Crystal; Space group; Method; Remark; Result
beta-dipotassium ditelluride; -; r2SCAN + spin-orbit coupling; The undoped crystal's own electrons and holes change the coefficient by 10 μV/K or more up to 10¹⁹ per cm³ at 900 K, and the second set's often at heavier doping and lower temperature too. Those values hang on the gap, and on giving electrons and holes the same relaxation time. r2SCAN usually makes a gap too narrow. HSE06 gives these bands a gap of 1.19 eV; "Seebeck coefficient S (undoped, DOS scattering, 600 K) -384 uV/K; Seebeck coefficient S (undoped, DOS scattering, 900 K) -299 uV/K"
monoclinic Pd2Ni2TiHf2As4; Pm, #6; HSE06 + spin-orbit coupling; -; "Seebeck coefficient S (undoped, DOS scattering, 300 K) -1 uV/K; Seebeck coefficient S (undoped, DOS scattering, 600 K) -4 uV/K; Seebeck coefficient S (undoped, DOS scattering, 900 K) -2 uV/K"
orthorhombic La5B4N9; Pbcm, #57; r2SCAN + spin-orbit coupling; -; Seebeck coefficient S (undoped, DOS scattering, 900 K) -477 uV/K
monoclinic silver tetrachloroaurate; C2/c, #15; HSE06 + spin-orbit coupling; -; Seebeck coefficient S (undoped, DOS scattering, 900 K) -765 uV/K